Simulation summary

With r²SCAN+rVV10, we obtain for CH4 over fluorinated m-HfO2(001) (7.6 F_br per nm²) (molecular adsorption, coverage 0.95 nm⁻²) (remark: one of several forms of this termination; the surface is metastable, as it has a lower form) a shortest bond from adsorbate C to surface Hf of 3.07 Å and a largest change in C-H bond length on adsorption of 0.008 Å.